## the reaction Rh(acac)(cod)* → Rh(cod)* + acac* on Rh(211) precovered with 5.6 CH3 per nm², 1.78 nm² cell, acac: acetylacetonate, cod: 1,5-cyclooctadiene
rev-vdW-DF2 results
remark: this method missed its lab check on clean surfaces' barriers; the barrier may be too high, as the path starts above the reactants' lowest state; the clean surface was searched harder than the layer; DFT didn't follow the whole path
transition-state destabilization relative to the clean surface, both energies referenced to the gas (positive = less stable): 2.62 eV

## reaction Ru(dmpd)2* → Ru(dmpd)* + dmpd* on Ru(10-15) precovered with 5.9 O per nm², 1.69 nm² cell, dmpd: 2,4-dimethylpentadienyl
r2SCAN+rVV10//rev-vdW-DF2 results
remark: the same calculation in rev-vdW-DF2 missed its lab check on clean surfaces' barriers; the layer rearranges into a higher form than its reference, and a lower one may exist; the search may have missed a lower arrangement of the layer; only an estimate, as no saddle converged; it binds differently on the clean surface; DFT didn't follow the whole path; the clean surface's value is doubtful
transition-state destabilization relative to the clean surface, both energies referenced to the gas (positive = less stable): 2.41 eV

## the reaction MoO2Br2* → MoOBr2* + O* on Mo(110) precovered with 10.7 CO per nm², 1.12 nm² cell
r2SCAN+rVV10//rev-vdW-DF2 results
remark: the same calculation in rev-vdW-DF2 missed its lab check on clean surfaces' barriers; the saddle has no imaginary mode on a rigid slab; further bonds break past the saddle
transition-state destabilization relative to the clean surface, both energies referenced to the gas (positive = less stable): 4.15 eV

## the reaction IrH(CO)4* → Ir(CO)4* + H* on Ir(111) precovered with 7.8 O per nm², 1.03 nm² cell
optB88-vdW//rev-vdW-DF2 results
remark: the same calculation in rev-vdW-DF2 missed its lab check on clean surfaces' barriers; the layer rearranges into a higher form than its reference, and a lower one may exist; the clean surface's value is doubtful
transition-state destabilization relative to the clean surface, both energies referenced to the gas (positive = less stable): 2.16 eV

## Co(CH2CHCH2)(CO)3(ads) → Co(CH2CHCH)(CO)3(ads) + H(ads) on CoSi2(111) (Si termination, Si precoverage 16.1 nm⁻²), slab cell with a surface area of 1.49 nm²
r2SCAN+rVV10//rev-vdW-DF2 results
remark: the same calculation in rev-vdW-DF2 missed its lab check on clean surfaces' barriers; the barrier may be too low, as DFT didn't follow the whole path; it binds differently on the clean surface
transition-state destabilization relative to the clean surface, both energies referenced to the gas (positive = less stable): 0.36 eV